First-principles data

AlN(0001) with 0.75 ML OH and 0.25 ML H2O together capping every top Al atom, Si atom (bonded to 2 H and 2 Cl, and to O of the surface) of intact adsorbed SiH2Cl2, surface concentration Γ = 1.00 nm⁻² / r2SCAN+rVV10 (remark: the slab has an unscreened polarization field; the surface is metastable, as it has a lower form; at best metastable, as a reacted form is lower; a bond of the surface opens) / shortest Si-H bond distance 1.49 Å / d_max(Si–H) 1.50 Å / shortest Si-Cl bond distance 2.26 Å / d_max(Si–Cl) 2.28 Å / length of the Si-O bond to the substrate 1.63 Å / height above the topmost non-hydrogen atom of the adsorbate-free surface 1.6 Å